DFT results

Compound, Case, Theory, Remark, Result
4-layer WSe₂ slab with the stacking sequence AbA CaC BcB CbC, "stacking listed bottom to top, anions in uppercase", LDA, not checked against measurements, absolute VBM position (referenced to the vacuum above) -5.032 eV; conduction band minimum relative to the top vacuum level -4.046 eV
antiparallel bilayer of BN in Ab Ba stacking, "stacking listed bottom to top, anions in uppercase", rev-vdW-DF2 with spin-orbit coupling, not checked against measurements, "E_VBM relative to the top-surface vacuum level, at k = Γ + 0.95(K − Γ) -6.016 eV; layer 1 character of the valence-band maximum (bottom layer = 1) 50 %; layer 2 character of the valence-band maximum (bottom layer = 1) 50 %; CBM energy at the M point referenced to the top-surface vacuum level -1.576 eV; projected weight of the lowest-energy conduction band state on layer 1 from the bottom 50 %; projected weight of the lowest-energy conduction band state on layer 2 from the bottom 50 %"
3-monolayer-thick MoS₂ film stacked AbA/BcB/AbA, "stacking listed bottom to top, anions in uppercase", rev-vdW-DF2 with spin-orbit coupling, not checked against measurements, "VBM at Γ relative to the vacuum level above -5.545 eV; layer 1 character of the valence-band maximum (bottom layer = 1) 20 %; layer 2 character of the valence-band maximum (bottom layer = 1) 61 %; layer 3 character of the valence-band maximum (bottom layer = 1) 20 %; CBM energy at 0.53 of the distance from Γ to K, referenced to the top-surface vacuum level -4.505 eV; projected weight of the lowest-energy conduction band state on layer 1 from the bottom 31 %"
5-layer stack of WS2 in AbA BcB CbC BaB AbA stacking, "stacking listed bottom to top, anions in uppercase", LDA, not checked against measurements, absolute VBM position (referenced to the vacuum above) -5.334 eV; conduction band minimum relative to the top vacuum level -4.403 eV